DFT results

| Crystal | Space group | System | Functional | Volume per atom [Å³ per atom] |
|---|---|---|---|---|
| CuZr | Cm | ε_[001] = -1.5%, uniaxial | MEAM (force field) | 17.2 |